Calculated properties

PbSi₆C₇ (R3m) by r2SCAN+rVV10 => direction-averaged hole mass m_h (harmonic mean) 0.627 m_e
ordered In₀.₅Ga₀.₅ (Aem2), +2.4% uniaxial strain along [001], other dimensions held by DFT-LDA => electronic DOS in a window of about ±0.2 eV centered on the Fermi energy 0.216 states/eV per atom, total energy per atom referenced to zero strain 3.299 meV atom⁻¹, σ_uniaxial (tensile > 0) 1.888 GPa
CdIn₂Ge₂ (I4₁/amd) by WC (remark: doubtful: it includes the strain energy of another functional's geometry) => ΔE_f 0.22 eV/atom
digold trioxide (Fdd2), +1.6% uniaxial strain along [001] by DFT (PBEsol) => d_max from Au to its first coordination shell 2.063 Å, mean lateral strain ε_lat -0.425 %
W4S7Te (Cm), +1.6% uniaxial strain along [100] by PET-MAD-S 1.6+D3(BJ) (machine-learned potential) => volume per atom 19.2 Å³/atom
KSrNbSbO₆ (F4̄3m) by AM05 => electronic DOS in a window of about ±0.2 eV centered on the Fermi energy 0.161 states/eV per atom
wurtzite zinc(II) sulfide (P6₃mc), -1.2% biaxial strain in the (11-20) plane by DFT (PBE) => ε_s 9.1; vs observed: unstrained ZnS (zincblende, F-43m): static permittivity = 8.1
LaAlO3 (P3m1), on the lattice of GdAlO3 by PBE+D3(BJ) => lowest optical phonon frequency at Γ (imaginary shown as negative) 128.2 1/cm
GaSbS₃ (C2/m) by PBE+D3(BJ) => volume per atom 22.8 Å³/atom
cubic antiperovskite ZnCNi₃, on the lattice of MgCNi3 by LAK => electronic DOS in a window of about ±0.2 eV centered on the Fermi energy 0.728 states/eV per atom, spin polarization P close to the Fermi level -46.59 %, highest spin moment of any atom 0.185 Bohr magnetons
InGaPSb (P3m1), at 6 GPa by PBE+D3(BJ) (remark: without LO-TO splitting) => highest Γ-point phonon frequency 371 1/cm
K₂PbSnCl₆ (P4/mmm) by DFT (PBEsol) => volume per atom 33.9 Å³/atom
pyrite-type PdS2 (Pa-3) by optB88-vdW => electronic DOS in a window of about ±0.4 eV centered on the Fermi energy 0.580 states/eV per atom
Sr3YSi8 (R32) by DFT (PBE) => electronic DOS in a window of about ±0.4 eV centered on the Fermi energy 0.360 states/eV per atom
HfTi₂RuO₈ (Pm) by DFT (PBEsol) => net spin moment 0.04 μB per atom
BiVS4 (P-6m2), spins alternating (0001) planes by DFT (PBE) (remark: doubtful: it includes the strain energy of another functional's geometry) => energy difference E − E_FM (reference initialized as FM) 27.95 meV per V atom